Calculated properties

At the DFT (PBEsol) level, K$_2$GeSnBi$_2$ (P3m1, no. 156) (remark: without LO-TO splitting) shows a top zone-centre optical mode of 180 cm⁻¹.